inverse spinel zinc orthostannate in P4_122 by DD-r²SCANH with spin-orbit coupling -> smallest vertical gap relative to the band gap E_g, both from DD-r2SCANH 0.00 eV
GaPbF7 in P2_1 by DD-r²SCANH with spin-orbit coupling -> smallest vertical gap relative to the band gap E_g, both from DD-r2SCANH 0.04 eV